Simulation summary

substitutional nitrogen (N_O) near the interface in an amorphous SiO2-on-InGaZnO4 stack, both layers amorphous, a-InGaZnO4 side, 1.3 Å from interface 1, local coordination 1 Ga + 2 In / HSE06 (remark: one site in one model; shallow levels aren't counted; includes a wider rearrangement of the stack; a lower state of another sort isn't counted; a more oxidized form may be more stable) / most stable defect charge state with the Fermi energy at the amorphous InGaZnO4 valence-band edge: 5 e / equilibrium charge state at EF = EC in a-InGaZnO4: -1 e